First-principles data

GaCr₂Se₄ in Fd3̄m, cubic, neutral Arᵢ defect, 28-atom cell, from the pure elements by PBEsol => ΔE_f 2.87 eV
ZnMgS₂(100) surface in Pmn2₁, orthorhombic, 11.7 Å film by PBEsol => electron affinity (EA) 3.34 eV
Nb₂S in C2/m, monoclinic, Se_S defect (site 1 of 2), 1 in 12 by optB88-vdW (remark: doubtful: it includes the strain energy of another functional's geometry) => substitution energy E_sub 0.90 eV
TlNa₂As(010) surface in P2₁/m, monoclinic, 11.3 Å film by r2SCAN => electron affinity (EA) 2.79 eV
NiCoHf₂Ge₄ in Pm, monoclinic by HSE06 => theoretical E_g 0.00 eV
Sc₂SiSe(112̄0) surface in R3̄m, rhombohedral, 5.7 Å film by LDA => work function 4.16 eV
La2AgCu in Pmn21, (010) surface, 15.0 Å film by HSE12 => theoretical E_g 0.00 eV
LaYRuCu in F-43m by r²SCAN+SOC => DOS within ~0.2 eV of E_F 0.635 states/eV per atom, Fermi-surface average of v_F 4.811 10⁵ m/s
V₃Ba₂O₉ in P2₁, monoclinic, Nb_V defect (site 3 of 3), 1 in 6 by AM05 => total spin moment m_s of the cell 2 μ_B, maximum local spin moment 1.674 μ_B
In₂Cu₃(0001) surface in P3̄m1, trigonal, 5.4 Å film by r²SCAN+rVV10 (remark: doubtful) => DOS within ~0.2 eV of E_F 0.413 states/eV per atom
VTi3C3N in R3m, (11-20) surface, 4.5 Å film by HSE06 => theoretical E_g 0.00 eV
scandium niobate (ScNbO₄) in C2/c, monoclinic, (010) slab, 10.5 Å film by PBEsol (remark: doubtful: the cells may differ in a second way, such as a distortion that only some of them made, so their differences needn't come from the stated change) => surface energy per unit area 1.04 J m-2
NbCo5PtAl in Amm2 by r2SCAN => a-axis length 4.163 Å, cell length b 5.514 Å, c lattice constant 8.706 Å, volumetric mass density 10.13 g/cm^3, ⟨d_NN⟩ 2.465 Å, avg. distance from Nb to its 12 NNs 2.636 Å
Hf2NbCr2C5 in R3m, neutral Hf vacancy (site 2 of 2), 40-atom cell, from the pure elements by SevenNet-0 (machine-learned potential) => ΔE_f 6.55 eV
InGa4Al2N7 in Cm, neutral N vacancy (site 3 of 7), 42-atom cell, from the pure elements by r2SCAN => ΔE_f 3.54 eV
PtCu2 in I41/amd, (001) surface, 16.7 Å film by HSE06 (remark: doubtful: it includes the strain energy of another functional's geometry) => surface energy per unit area 1.71 J m-2
SrCaAu2Zn2 in P-3m1 by r²SCAN+SOC => DOS within ~0.2 eV of E_F 0.523 states/eV per atom
SnAu₂Lu₂ in P4₂/mnm, tetragonal by HSE06 => theoretical E_g 0.00 eV
Cu₁₀PtAg in I4/mmm, tetragonal by r²SCAN+SOC => V/N 12.3 A^3/atom
PdRb₂H₆ in Fm3̄m, cubic, neutral Rbᵢ defect, 36-atom cell by MS-B86bl (remark: doubtful) => total spin moment m_s of the cell 0.113 μ_B, maximum local spin moment 0.011 μ_B
Al₂Zn₂Sr, (100)-oriented film, about 8 Å thick (on the ordered crystal's own axes), with Ga for the outermost Al by PBEsol => ⟨d_NN⟩ 2.683 Å, thickness t measured between outermost atomic centres 6.432 Å, substituent–host NN distance in the slab 2.531 Å
LaGa2Ge2 in P-3m1 by PET-OMat-S (machine-learned potential) => V/N 23.3 A^3/atom
Cu2Mn2Ga2Se5S in P1 by PET-OMat-S (machine-learned potential) (remark: not the ground state) => bulk modulus B_0 59 GPa
HgCdBeS₃ in P3m1, trigonal, neutral V_S defect (next to 3 Cd and 1 Hg), 24-atom cell, from the pure elements by PET-OMat-S+D3(BJ) (machine-learned potential) => ΔE_f 1.53 eV